Formula & Symmetry & Functional & Result \\
\hline
CaTl3Na3Br8 & R-3m & r2SCAN+rVV10 & nearest neighbours (Ca–Br) 2.90 Å; nearest neighbours (Na–Br) 2.96 Å; nearest neighbours (Tl–Br) 3.29 Å \\
Ga5Zr3 & Cmcm & DFT-r2SCAN & nearest neighbours (Ga–Ga) 2.58 Å; nearest neighbours (Zr–Ga) 2.70 Å \\
ScGe3 & Pm-3m & DFT-r2SCAN & nearest neighbours (Sc–Ge) 2.94 Å \\
La12Co6Pd & Im-3 & DFT-r2SCAN & nearest neighbours (Co–Co) 2.27 Å; nearest neighbours (La–Co) 2.78 Å; nearest neighbours (La–Pd) 3.64 Å \\
AlCaBa2 & Imm2 & DFT-r2SCAN & nearest neighbours (Ca–Al) 3.16 Å; nearest neighbours (Ba–Al) 3.51 Å \\
InZnHf2 & P4/mmm & DFT-r2SCAN & nearest neighbours (Hf–In) 3.01 Å; nearest neighbours (Hf–Zn) 3.01 Å \\
Rb2SrCdBi2 & Pmc21 & r2SCAN+rVV10 & nearest neighbours (Cd–Bi) 3.03 Å; nearest neighbours (Sr–Bi) 3.42 Å; nearest neighbours (Rb–Bi) 3.53 Å \\
InTi2ScC & P4/mmm & DFT-r2SCAN & nearest neighbours (Ti–C) 2.13 Å; nearest neighbours (Sc–C) 2.24 Å; nearest neighbours (Sc–In) 3.01 Å \\
RhNiMg4 & I422 & DFT-r2SCAN & nearest neighbours (Mg–Ni) 2.65 Å; nearest neighbours (Mg–Rh) 2.65 Å \\
Mo2YBa3O9 & Cm & r2SCAN+U & nearest neighbours (Mo–O) 1.91 Å; nearest neighbours (Y–O) 2.16 Å; nearest neighbours (Ba–O) 2.86 Å \\
RuMgYb2O6 & R-3 & DFT-r2SCAN & nearest neighbours (Ru–O) 1.96 Å; nearest neighbours (Mg–O) 2.06 Å; nearest neighbours (Yb–O) 2.22 Å \\
PdAg6Au2 & C2/m & DFT-r2SCAN & nearest neighbours (Ag–Ag) 2.77 Å; nearest neighbours (Pd–Ag) 2.80 Å; nearest neighbours (Ag–Au) 2.82 Å \\
Y2ScIn3Se6 & C2/m & r2SCAN+rVV10 & nearest neighbours (Sc–Se) 2.74 Å; nearest neighbours (Y–Se) 2.85 Å; nearest neighbours (In–Se) 3.21 Å \\
potassium tetraperoxoniobate(V) & I-42m & DFT-r2SCAN & nearest neighbours (O–O) 1.48 Å; nearest neighbours (Nb–O) 2.00 Å; nearest neighbours (K–O) 2.67 Å \\
FeNi4 & Immm & DFT-r2SCAN & nearest neighbours (Ni–Ni) 2.45 Å; nearest neighbours (Fe–Fe) 2.48 Å \\
Co3NbP4O16 & Pm & r2SCAN+U & nearest neighbours (P–O) 1.47 Å; nearest neighbours (Co–O) 1.84 Å; nearest neighbours (Nb–O) 1.87 Å \\
Mn2RbCs2Br7 & I4/mmm & r2SCAN+U+rVV10 & nearest neighbours (Mn–Br) 2.65 Å; nearest neighbours (Cs–Br) 3.59 Å; nearest neighbours (Rb–Br) 3.71 Å \\
AgY4 & I4/m & DFT-r2SCAN & nearest neighbours (Y–Ag) 3.11 Å \\
Ba2UTe4 & Pbam & r2SCAN+rVV10 & nearest neighbours (U–Te) 3.00 Å; nearest neighbours (Ba–Te) 3.43 Å \\
Rb2TlCdF6 & I4/m & DFT-r2SCAN & nearest neighbours (Cd–F) 2.21 Å; nearest neighbours (Tl–F) 2.36 Å; nearest neighbours (Rb–F) 2.91 Å \\
Al3Au4Cu & I4/mmm & DFT-r2SCAN & nearest neighbours (Au–Al) 2.69 Å; nearest neighbours (Cu–Au) 2.73 Å \\
Hg5RbBr11 & C2/m & r2SCAN+rVV10 & nearest neighbours (Hg–Br) 2.46 Å; nearest neighbours (Rb–Br) 3.40 Å \\
V2Mg3Si4O14 & C2/c & r2SCAN+U & nearest neighbours (Si–O) 1.60 Å; nearest neighbours (V–O) 1.88 Å; nearest neighbours (Mg–O) 1.97 Å \\
NiCuK2O4 & Fdd2 & r2SCAN+U & nearest neighbours (Ni–O) 1.78 Å; nearest neighbours (Cu–O) 1.81 Å; nearest neighbours (K–O) 2.53 Å \\
In3CuTi12 & P4/mmm & DFT-r2SCAN & nearest neighbours (Ti–Cu) 2.77 Å; nearest neighbours (Ti–Ti) 2.77 Å; nearest neighbours (Ti–In) 2.95 Å \\
Sn2CuPtY & I-4m2 & DFT-r2SCAN & nearest neighbours (Cu–Sn) 2.60 Å; nearest neighbours (Pt–Sn) 2.60 Å; nearest neighbours (Y–Sn) 3.39 Å \\
Zn8Au4Ag & Pmm2 & DFT-r2SCAN & nearest neighbours (Ag–Zn) 2.57 Å; nearest neighbours (Zn–Zn) 2.63 Å; nearest neighbours (Au–Zn) 2.64 Å \\
RuVNbTa & F-43m & DFT-r2SCAN & nearest neighbours (Nb–Ru) 2.73 Å; nearest neighbours (Nb–V) 2.73 Å; nearest neighbours (Ta–V) 2.73 Å \\
ScPdRbCl6 & P312 & r2SCAN+rVV10 & nearest neighbours (Sc–Cl) 2.49 Å; nearest neighbours (Pd–Cl) 2.52 Å; nearest neighbours (Rb–Cl) 3.23 Å \\
Cu2AsSe3 & Fdd2 & DFT-r2SCAN & nearest neighbours (Cu–Se) 2.36 Å; nearest neighbours (As–Se) 2.41 Å \\
InPd2Se3 & P-3m1 & DFT-r2SCAN & nearest neighbours (Pd–Se) 2.49 Å; nearest neighbours (Pd–In) 2.86 Å \\
Cr2Cs3Br7 & I4/mmm & r2SCAN+U+rVV10 & nearest neighbours (Cr–Br) 2.61 Å; nearest neighbours (Cs–Br) 3.60 Å \\